Calculated properties

According to r²SCAN + spin-orbit coupling, holes in RbAuBr3 [C2/m] (remark: The undoped crystal's own electrons and holes change the coefficient by 10 μV/K or more up to 10¹⁹ per cm³ at 600 K and up to 10²⁰ at 900 K, and the second set's often at heavier doping and lower temperature too. Those values, of which some even have their sign reversed, hang on the gap, and on giving electrons and holes the same relaxation time. r2SCAN usually makes a gap too narrow. HSE06 gives these bands a gap of 0.76 eV) has a Seebeck coefficient at 300 K and a carrier concentration of 1e+18 cm⁻³ of 483 μV K⁻¹, a Seebeck coefficient at 300 K and a carrier concentration of 1e+19 cm⁻³ of 293 μV K⁻¹, a Seebeck coefficient at 300 K and a carrier concentration of 1e+20 cm⁻³ of 138 μV K⁻¹ and a Seebeck coefficient at 300 K and a carrier concentration of 1e+21 cm⁻³ of 35 μV K⁻¹.
At the r²SCAN + spin-orbit coupling level, holes in 1:2 ordered perovskite Ba3MgTa2O9 shows a Seebeck coefficient at 300 K and a carrier concentration of 1e+18 cm⁻³ of 745 μV K⁻¹, a Seebeck coefficient at 300 K and a carrier concentration of 1e+19 cm⁻³ of 547 μV K⁻¹, a Seebeck coefficient at 300 K and a carrier concentration of 1e+20 cm⁻³ of 350 μV K⁻¹ and a Seebeck coefficient at 300 K and a carrier concentration of 1e+21 cm⁻³ of 163 μV K⁻¹.
At the hybrid DFT (HSE06) level, holes in TlTmS2 [R-3m] shows a Seebeck coefficient at 300 K and a carrier concentration of 1e+18 cm⁻³ of 371 μV K⁻¹, a Seebeck coefficient at 300 K and a carrier concentration of 1e+19 cm⁻³ of 184 μV K⁻¹ and a Seebeck coefficient at 300 K and a carrier concentration of 1e+20 cm⁻³ of 56 μV K⁻¹.
At the r²SCAN + spin-orbit coupling level, electrons in CaBiO(CO3)F [Pcca] shows a Seebeck coefficient at 300 K and a carrier concentration of 1e+18 cm⁻³ of -490 μV K⁻¹, a Seebeck coefficient at 300 K and a carrier concentration of 1e+19 cm⁻³ of -292 μV K⁻¹, a Seebeck coefficient at 300 K and a carrier concentration of 1e+20 cm⁻³ of -107 μV K⁻¹ and a Seebeck coefficient at 300 K and a carrier concentration of 1e+21 cm⁻³ of -26 μV K⁻¹.
At the r²SCAN + spin-orbit coupling level, holes in BPS4 [I222] shows a Seebeck coefficient at 300 K and a carrier concentration of 1e+18 cm⁻³ of 640 μV K⁻¹, a Seebeck coefficient at 300 K and a carrier concentration of 1e+19 cm⁻³ of 442 μV K⁻¹, a Seebeck coefficient at 300 K and a carrier concentration of 1e+20 cm⁻³ of 250 μV K⁻¹ and a Seebeck coefficient at 300 K and a carrier concentration of 1e+21 cm⁻³ of 85 μV K⁻¹.
According to HSE06 + spin-orbit coupling, holes in Zn3InGaO6 [R3m] has a Seebeck coefficient at 300 K and a carrier concentration of 1e+18 cm⁻³ of 638 μV K⁻¹, a Seebeck coefficient at 300 K and a carrier concentration of 1e+19 cm⁻³ of 440 μV K⁻¹, a Seebeck coefficient at 300 K and a carrier concentration of 1e+20 cm⁻³ of 242 μV K⁻¹ and a Seebeck coefficient at 300 K and a carrier concentration of 1e+21 cm⁻³ of 63 μV K⁻¹.
According to r²SCAN + spin-orbit coupling, electrons in YbMg2Sb2 [P-3m1] (remark: The undoped crystal's own electrons and holes change the coefficient by 10 μV/K or more up to 10²⁰ per cm³ at 300 K, up to 10²⁰ at 600 K and up to 10²¹ at 900 K, and the second set's often at heavier doping and lower temperature too. Those values hang on the overlap, and on giving electrons and holes the same relaxation time. r2SCAN can close a real gap. HSE06 gives these bands a gap of 0.65 eV) has a Seebeck coefficient at 300 K and a carrier concentration of 1e+18 cm⁻³ of -62 μV K⁻¹, a Seebeck coefficient at 300 K and a carrier concentration of 1e+19 cm⁻³ of -62 μV K⁻¹, a Seebeck coefficient at 300 K and a carrier concentration of 1e+20 cm⁻³ of -60 μV K⁻¹ and a Seebeck coefficient at 300 K and a carrier concentration of 1e+21 cm⁻³ of -34 μV K⁻¹.
According to HSE06 + spin-orbit coupling, holes in SrLaScO4 [Cmc21] has a Seebeck coefficient at 300 K and a carrier concentration of 1e+18 cm⁻³ of 616 μV K⁻¹, a Seebeck coefficient at 300 K and a carrier concentration of 1e+19 cm⁻³ of 419 μV K⁻¹, a Seebeck coefficient at 300 K and a carrier concentration of 1e+20 cm⁻³ of 233 μV K⁻¹ and a Seebeck coefficient at 300 K and a carrier concentration of 1e+21 cm⁻³ of 111 μV K⁻¹.